Simulation summary

According to PBEsol+U+V (U and V by linear response), InV2O6 (C2/m) (element: V) has a maximum atomic moment m_max within PBEsol+U+V of 0.74 Bohr magnetons.